First-principles data

ordered Si0.5Ge0.5 [I-4m2], (100) surface, film thickness: 3.9 Å, termination: H
functional: GGA-PBEsol
nucleus-to-nucleus film thickness excluding hydrogen atoms: 2.012 Å
shortest distance between non-H atoms: 2.341 Å

2H-SiC [P6_3mc], (11-20) surface, film thickness: 9.2 Å, termination: H
functional: GGA-PBEsol
nucleus-to-nucleus film thickness excluding hydrogen atoms: 7.678 Å
shortest distance between non-H atoms: 1.874 Å